Simulation summary

Crystal  Space group  Case  Theory  Remark  Result
InGaAlP3  P3m1, trigonal  -  PBEsol  -  average volume per atom 21.9 Å3/atom
Ge  C2/m  -  PBEsol  -  average DOS within approximately ±0.4 eV of the Fermi level 0.438 states/eV per atom; relative energy (diamond lattice taken as zero) 251.8 meV per atom
WTiSSe3  P3m1, trigonal  +3% biaxial strain in (0001), no Poisson relaxation  LDA  -  average DOS within approximately ±0.2 eV of the Fermi level 0.227 states/eV per atom; total energy per atom referenced to zero strain 23.63 meV per atom; ⟨σ∥⟩ (tension positive) 6.119 GPa
La3LuO6  Cm  -  r2SCAN  doubtful  hole eff. mass (directional harmonic avg.) 2.752 m_e
SnZrO3  Pm-3m, cubic  same cell size and shape as PbZrO3  PET-OMAD-S (machine-learned potential)  -  VRH shear modulus G 70.78 GPa; polycrystalline Young's modulus (Hill) 184.4 GPa; second-order elastic constant C11 303.7 GPa; second-order elastic constant C12 81.86 GPa; second-order elastic constant C44 51.97 GPa; Poisson's ratio (Voigt–Reuss–Hill average) 0.303
TiTaCo6  P4/mmm  -  WC  -  average DOS within approximately ±0.2 eV of the Fermi level 1.210 states/eV per atom; spin polarisation near the Fermi level -47.76 %; maximum site-projected spin moment 1.033 μ_B
NaTaN2  R-3m, rhombohedral  -  LDA  doubtful: it includes the strain energy of another functional's geometry  ΔHf -1.26 eV atom⁻¹
ZrNbGeSi  R3m  -  PBE  -  average volume per atom 18.7 Å3/atom
ordered CdScIn0.5Ga0.5O4  C2/m, monoclinic  under biaxial strain of -2% in the (010) plane  HSEsol  -  theoretical direct band gap 3.266 eV
Zr2SnPtSe8  -  isolated sheet, uniaxial Δa/a0 = +1.6%, with a the shortest lattice vector  PBE  -  electron affinity (EA) 5.08 eV
TiSiS4  P2, monoclinic  -  HSE06  -  theoretical direct band gap 1.843 eV
HfV4C3  P63/mmc, hexagonal  at a pressure of 2.5 GPa  r2SCAN  -  average volume per atom 11.1 Å3/atom
ordered ZnTe0.25S0.25Se0.5  P3m1, trigonal  under biaxial strain of -2% in the (0001) plane  r2SCAN  -  strain component in the direction normal to (0001) 1.093 %
Li4AgBr5  I4/mmm, tetragonal  -  PET-MAD-S 1.6 (machine-learned potential)  without LO-TO splitting  top zone-centre optical mode 294 cm^-1
ordered Ta0.5Nb0.5N  P-6m2, hexagonal  -  PBEsol  -  average DOS within approximately ±0.2 eV of the Fermi level 0.189 states/eV per atom; mean Fermi speed 4.602 10⁵ m/s
BeHgZn2Te4  C2  -  GLLB-SC  -  average electron effective mass 0.11 m_e